Simulation summary

BaTa2O6 (Fm-3m) / PET-MAD / temperature derivative of pressure at constant volume and 300 K from a machine-learned interatomic potential 3.65 MPa/K